TaAs in P-6m2 by vdW-DF3-opt2 → density of states within about 0.2 eV of the Fermi level 0.144 states/eV per atom
Z-phase NbCrN, under uniaxial strain of -2% in the [001] direction by r2SCAN+SOC → density of states within about 0.2 eV of the Fermi level 0.370 states/eV per atom, energy relative to the unstrained cell 6.846 meV/atom, uniaxial stress, positive in tension -10.14 GPa
Pd4AuGaP in P4/mmm by r2SCAN-L (remark: doubtful) → density of states within about 0.2 eV of the Fermi level 0.389 states/eV per atom
FeRhCoSi in F-43m, -2% uniaxial strain along [001] by HSE12s → density of states within about 0.2 eV of the Fermi level 0.120 states/eV per atom, spin polarisation near the Fermi level 99.99 %, largest spin moment on one atom 3.690 μB, energy relative to the unstrained cell 3.328 meV/atom, uniaxial stress, positive in tension -4.310 GPa
ZrNbC in P6̄2m by SCAN+rVV10 → density of states within about 0.2 eV of the Fermi level 0.757 states/eV per atom
Ni₅Ag₃ in Cmmm, at the lattice parameters of Pd₅Ag₃ by MVS (remark: doubtful) → density of states within about 0.2 eV of the Fermi level 1.670 states/eV per atom
TiPt₂Cu in I4/mmm by r2SCAN+SOC → density of states within about 0.2 eV of the Fermi level 0.430 states/eV per atom, mean Fermi velocity 4.941 10⁵ m/s
ZrTaSe2Te2 in P3m1 by HSE → density of states within about 0.2 eV of the Fermi level 0.414 states/eV per atom
ReNiB₂ in Amm2 by BLYP → density of states within about 0.2 eV of the Fermi level 0.315 states/eV per atom, mean Fermi velocity 3.811 10⁵ m/s
MoV₂S₄Se₂ in P3̄m1 by rVV10+SOC → density of states within about 0.2 eV of the Fermi level 0.515 states/eV per atom, largest spin moment on one atom 0.707 μB, largest orbital moment on one atom, in size 0.010 μB
Zr₂WS₆ in C2/m by rVV10 → density of states within about 0.2 eV of the Fermi level 0.584 states/eV per atom
VWIr₂ in Cmmm by rMS-RPBEl → density of states within about 0.2 eV of the Fermi level 0.758 states/eV per atom, mean Fermi velocity 4.901 10⁵ m/s